Task: estimate the PBEsol ΔSCF on r²SCAN+rVV10 geometries result for a C atom (in a molecule with no bond to the surface; bonded to 3 H and C; C-C 1.52 Å) of intact adsorbed (2,4-dimethylpentadienyl)(ethylcyclopentadienyl)ruthenium on amorphous SiO₂ bearing 4.1 OH groups per square nanometer (adsorbed at a surface density of 0.69 × 10¹⁴ per cm²) (remark: not checked against measurements; one small patch, and a learned potential made the glass; the surface is metastable, as it has a lower form).
Answer: core-level C 1s binding-energy shift (relative to C bonded to 3 H and C in gaseous Ru(EtCp)(dmpd), 1.52 Å from its heavy neighbour) -0.44 eV

Q: What does HSE06 ΔSCF on r²SCAN+rVV10 geometries give for a C atom (bonded to 3 H and C) of intact adsorbed EtSH on clean monoclinic HfO₂(001) surface (adsorbed at a surface density of 0.95 × 10¹⁴ per cm²) (remark: not checked against measurements; the surface is metastable, as it has a lower form; at best metastable, as a reacted form is lower)?
A: The C 1s CLS (reference: C bonded to 3 H and C in gas-phase C2H5SH) is -0.14 eV.